First-principles data

Formula & Symmetry & System & Method & Calculated band gap [eV] \\
\hline
triclinic C₁₄H₄S₁₂ & No. 2 & - & HSE06+D3(BJ) & 2.0 \\
hexagonal Fe₂CuAuO₄ & No. 187 & - & HSE12 & 1.4 \\
tetragonal SnAl₄SiTe₂ & No. 82 & biaxial ε_∥ = +2%, (001) plane & HSE06 & 1.5 \\
CaAgBi2 & P4/nmm & - & SOGGA & 0.0 \\